| Formula | Symmetry | Case | Functional | Remark | Result | lab value |
|---|---|---|---|---|---|---|
| NaScO2 | P63/mmc | - | DD-RSH-CAM | - | computed lowest direct bandgap 7.903 eV | - |
| tetragonal ordered Ge0.5Si0.5C | P-4m2 | at 4 GPa | evGW0@PBEsol | - | computed lowest direct bandgap 2.688 eV | - |
| hexagonal ZnMoN2 | P63/mmc | +1% biaxial strain in the (0001) plane | AM05 | - | computed lowest direct bandgap 1.539 eV | - |
| tetragonal AgGaSiSe4 | I-4 | - | r²SCAN | - | computed lowest direct bandgap 2.284 eV | - |
| Rb2PbCd2Se4 | C2/m | +2% uniaxial strain along [010] | DD-RSH-CAM | - | computed lowest direct bandgap 3.011 eV | - |
| monoclinic YAgSe2 | C2/m | +0.5% biaxial strain in the (010) plane | HSE12 | - | computed lowest direct bandgap 2.977 eV | - |
| Cs2SrCdCl6 | Fm-3m | - | PBEsol+D3(BJ) | - | computed lowest direct bandgap 4.380 eV | - |
| tetragonal ordered Cd0.4Zn0.6Te | I-4m2 | - | HSE06 | - | computed lowest direct bandgap 1.795 eV | Cd0.4Zn0.6Te (alloy, zincblende, F-43m): optical gap 1.7 eV (film, direct, thermally evaporated, annealed at 400 C in Ar, UV-VIS-NIR spectroscopy) |
| ZrMo2O8 | C2/c | -0.8% uniaxial strain along [010] | r²SCAN | - | computed lowest direct bandgap 3.394 eV | - |
| Ga3AsSb2 | P3m1 | at 4 GPa | HSE06 | doubtful | computed lowest direct bandgap 0.211 eV | - |
| trigonal MgZn5Te6 | P3m1 | - | HSE06 | - | computed lowest direct bandgap 2.245 eV | - |
| trigonal ScGaAl2N4 | P3m1 | +1% uniaxial strain along [0001], other dimensions held | LDA | - | computed lowest direct bandgap 2.990 eV | - |
| trigonal Hf2ZrSnSe8 | P3m1 | +2.4% shear strain between [11-20] and [0001] | optB88-vdW | - | computed lowest direct bandgap 0.949 eV | - |
| tetragonal ordered CdSe0.25Te0.75 | I-42m | - | HISS+SOC | - | computed lowest direct bandgap 1.538 eV | - |
| monoclinic Na2ScPS4 | P2/m | - | PBEsol | - | computed lowest direct bandgap 1.470 eV | - |
| Si3Ge2Sn | I-4m2 | +2.4% uniaxial strain along [001] | B3LYP | - | computed lowest direct bandgap 1.403 eV | - |
| monoclinic SrTa2S5O | Cm | +2% uniaxial strain along [001] | HSE06 | - | computed lowest direct bandgap 2.098 eV | - |
| Sr2LaSbO6 | C2/m | - | GW (G₀W₀@HSE06) | - | computed lowest direct bandgap 6.548 eV | - |
| trigonal Mg2ZnP2 | P3m1 | - | LDA | - | computed lowest direct bandgap 1.211 eV | - |
| rhombohedral NaLaIn2I6 | R3 | - | HSE06 | - | computed lowest direct bandgap 3.483 eV | - |
| tetragonal Cu3AgCl4 | I-42m | +0.8% biaxial strain in the (001) plane | HSE06 | - | computed lowest direct bandgap 2.172 eV; E_strain 0.220 meV atom⁻¹; average in-plane stress (tensile positive) 0.199 GPa | - |
| trigonal ordered InP0.75As0.25 | P3m1 | +1.6% uniaxial strain along [0001] | DD-RSH-CAM | - | computed lowest direct bandgap 0.923 eV | - |
| monoclinic Tl2HSBr | P21/m | +2% uniaxial strain along [100] | HSE06 | - | computed lowest direct bandgap 2.531 eV | - |
| trigonal Ga4Al2As5Sb | P3m1 | - | HSE06 | - | computed lowest direct bandgap 0.722 eV | - |
| monoclinic SrO2 | C2/c | -0.75% biaxial strain in the (001) plane | DD-RSH-CAM | - | computed lowest direct bandgap 7.764 eV | - |
| Ca2HgF6 | Immm | +2.4% biaxial strain in the (001) plane, other dimensions held | DD-RSH-CAM | - | computed lowest direct bandgap 8.609 eV | - |
| tetragonal LiTlS | P4/nmm | - | rev-vdW-DF2 | - | computed lowest direct bandgap 1.187 eV | - |
| GeSi5 | I-4m2 | -0.8% uniaxial strain along [001] | PBEsol | - | computed lowest direct bandgap 0.397 eV | - |
| cubic NO2 | Im-3 | at 1 GPa | HSE06+D3 | - | computed lowest direct bandgap 4.554 eV | - |
| orthorhombic GaAl2P3 | Imm2 | - | r²SCAN | - | computed lowest direct bandgap 2.227 eV | - |
| monoclinic Sb4O2S2TeSe | Cm | - | GW (G₀W₀@r2SCAN) | - | computed lowest direct bandgap 1.286 eV | - |
| orthorhombic Mg4ZnS4Te | Imm2 | - | HSE06 | - | computed lowest direct bandgap 2.609 eV | - |